With DFT-r2SCAN, we obtain for Sr₂AuZn [P2₁/m, no. 11] an occupation n_5d per Au atom of 9.8, an occupied Au 5d band center relative to the Fermi level of -4.76 eV, an occupation n_3d per Zn atom of 10 and an occupied Zn 3d band center relative to the Fermi level of -7.52 eV.